Task: estimate the r2SCAN ΔSCF on r2SCAN+rVV10 geometries result for a surface W atom (bonded to H and 10 W, and to C of the adsorbate; level with the adsorbate-free surface's top heavy atom; one of 2 alike) beside reacted ZnEt2 (split into C2H5Zn (on W) and C2H5 (on W)) on bare W(110) (coverage 0.88 per nm²) (remark: its lab check passed, but had no case like this; other products may be lower).
Answer: core-level W 4f7/2 binding energy (from the Fermi level, calibrated to one measured line) 31.23 eV, core-level W 4f7/2 binding-energy shift (relative to the substrate's own line) -0.16 eV, initial-state part of the W 4f7/2 shift (relative to the substrate's own line) -0.04 eV and final-state (screening) part of the W 4f7/2 shift (relative to the substrate's own line) -0.12 eV